Simulation summary

zinc blende gallium arsenide (space group #216), oxygen interstitial, net charge -2 e | r²SCAN (remark: such values missed their lab check; one k-point can split like atoms by about 0.3 eV) | As 3d binding-energy shift from the defect-free crystal in the initial-state approximation (average of 6 atoms 3.0 Å from the defect center): -0.69 eV